When the LaNiZn(20-21) surface in No. 189 (NSP calculation) is calculated with PBEsol, the surface energy is 1.12 J/m2.
We ran r²SCAN+rVV10 on the (001) surface of Gd5IrSb4 in I4/m and found that its ionization potential is 4.34 eV.
When NaSc36As32Te8 in No. 12 is calculated with r²SCAN+rVV10, the density is 4.98 g/cm³, the energy above competing phases is 64 meV/atom, the cohesive energy is 5.01 eV/atom and the states at Fermi level is 0.21 per eV per atom.
We ran learned potential, on a structure that it relaxed and DFT didn't on the Mn2Co5Ir13(0001) surface in No. 160 (slab: large) and found that its adsorption energy of N by a learned potential, on a structure that it relaxed and DFT didn't is -0.52 eV, its adsorption energy of O by a learned potential, on a structure that it relaxed and DFT didn't is 0.58 eV and its adsorption energy of N less that of O by a learned potential, on a structure that it relaxed and DFT didn't is -1.10 eV.
When Pr8CoV3O16(AsO4)4 in No. 8 is calculated with HSE06 (remark: 4f levels left out), the theoretical band gap with spin-orbit coupling is 2.83 eV.
We ran r²SCAN0 on Lu2ScAlO6 in No. 14 and found that its theoretical least direct gap is 7.84 eV, its density is 7.99 g/cm³ and its energy above competing phases is 38 meV/atom.
We ran r²SCAN+U on Sr16Co7PdMo8O48 in No. 2 and found that its formation energy is -2.47 eV/atom.
We ran r2SCAN on CrFe2Pt4 in No. 139 and found that its shear modulus is 88 GPa and its Young's modulus is 231 GPa.